First-principles data

Within PBEsol, Hf2 S1 Se2 Sn1 Te3 (P1) (remark: doubtful: it includes the strain energy of another functional's geometry) is found to have an energy of mixing from Hf2SnSSe5 and Hf2SnSTe5 in the Cm structure of 10.22 meV/atom.